Calculated properties

antiparallel bilayer of Bi2SeTe2 in AbCaB BaCbA stacking, atomic planes listed from the bottom, A/B/C for anions and a/b/c for cations by optB86b-vdW (remark: not checked against measurements; sensitive to the choice of valence shells) => energy relative to AbCaB CbAcB stacking 135.39 meV per unit cell, distance from the top atomic plane of the lower layer to the bottom atomic plane of the upper layer 3.902 Å